First-principles data

Crystal & Space group & Case & Functional & Remark & Result \\
\hline
CuMgGaTe3 & Cm, #8 & - & r2SCAN+rVV10 & - & bulk modulus K 49 GPa \\
TaNb2B4 & Immm & interstitial He & DFT-r2SCAN & - & binding energy (BE) of one additional He atom -5.76 eV; V(host + one He atom) − V(host) 5.2 Å^3; change in total magnetic moment of the cell on adding one He atom 0.00 μ_B \\
AlS (aluminium monosulfide) & P6_3/mmc, #194 & - & optB86b-vdW & - & net magnetic moment μ 0.00 μ_B/atom \\
GaAlSb2 & P-4m2, #115 & Co_i & r2SCAN+rVV10, against HSE06's band edges & - & donor energy level below the bottom of the conduction band 0.51 eV; deepest defect level measured from the nearest band edge 0.51 eV \\
AuTi5N4 & R-3m, #166 & - & r2SCAN, with faces that a learned potential relaxed and DFT didn't & - & formation energy of a 5 nm nanoparticle from MLIP-relaxed slabs (no DFT relaxation) -1.461 eV per atom \\
Li2Ni3Zn4 & P-3m1 & (10-11) surface, no spin & DFT-r2SCAN & - & work function 3.29 eV \\
Ag2HgSnSe2S2 & C2 & - & HSE06 with spin-orbit coupling where it matters, at 300 K & - & HSE06 hole DOS mass 0.81 mₑ \\
SrAl2O4 & P63 & interstitial Zn & r2SCAN, against HSE06's band edges & - & donor energy level below the bottom of the conduction band 1.59 eV; deepest defect level measured from the nearest band edge 1.59 eV \\
Ca2Ge3O8 & C2/m, #12 & - & a search for hops corrected in HSE06 (with a learned potential, which alone relaxed some or all structures) & here with no correction for the supercell's size & copper interstitial migration energy along the most favorable pathway (HSE06) 0.623 eV \\
Pd2Cu & Immm, #71 & - & DFT-r2SCAN & - & rigidity modulus 50 GPa; tensile modulus 137 GPa \\
Sc4SiSe3 & I4/mmm, #139 & - & DFT-r2SCAN & - & formation energy -1.62 eV per atom \\
(011) Cs2PbO2 surface & P-1, #2 & - & band alignment in G0W0 (on r2SCAN's bands) & - & E_vac − E_VBM at the G0W0 level 4.09 eV; G0W0 electron affinity of the most stable surface 0.70 eV \\
CoMnO4 & Pmc21 & - & r2SCAN+U+rVV10 & - & computed band-gap energy 1.48 eV \\
Ag2GeO3 (silver metagermanate) & P2_12_12_1, #19 & Mg_i & the study of a defect (r2SCAN, against HSE06's band edges) & - & ΔH_f of the defect at E_F = E_VBM + E_g/2 in its most favorable growth limit 1.87 eV; interstitial formation energy at mid-gap (elemental reference) -4.05 eV \\
Mg2Hg7 & P-3m1 & - & DFT-r2SCAN & - & volume 23.4 Å^3/atom \\
andalusite-type Al2GeO5 & - & neutral V_O, under oxygen-rich conditions & DFT-HSE06 & - & defect formation enthalpy ΔH_f 3.78 eV \\